Calculated properties

Task: estimate the r2SCAN meta-GGA result for FeAl6 in Cmcm.
Answer: rms vibrational amplitude of Fe in the a direction at 298 K 0.063 Å, rms displacement of Fe along the b axis at 298 K 0.061 Å, √⟨u_c²⟩ of Fe at 298 K 0.067 Å, rms vibrational amplitude of Al in the a direction at 298 K 0.077 Å, rms displacement of Al along the b axis at 298 K 0.098 Å and √⟨u_c²⟩ of Al at 298 K 0.104 Å